Calculated properties

## Ba3STe2 (P-3m1)
ωB97X results
calculated lowest direct band-gap energy E_dir: 7.119 eV

## AlInLa2 (P4/mmm, no. 123)
HSE06 results
formation energy per atom: -0.5 eV/atom

## SnCl3Br (Pmn21, no. 31), external pressure of 3 GPa
PET-OMat-S+D3(BJ) (machine-learned potential) results
volume: 27 A^3/atom

## Nb2LuYO8 (C2, no. 5)
LDA results
m_h* (harmonic average over directions): 1.803 mₑ

## AlGa2Ni2 (P-3m1, no. 164)
HSE06 results
average DOS within approximately ±0.2 eV of the Fermi level: 0.212 states/eV per atom

## D022 Ni3Ta (I4/mmm, no. 139), ε_biax = +2.4% in the (100) plane
r2SCAN results
lowest zone-center optical phonon frequency (negative if imaginary): 153.3 cm-1

## Al4RuCuCo6 (I4mm, no. 107)
HSE06 results
remark: doubtful: it relaxed to a cell whose proportions differ from the given one's by over 8%
calculated band-gap energy: 0.0 eV

## CdAl4O7 (C2/c)
r2SCAN+D4 results
volume: 12 A^3/atom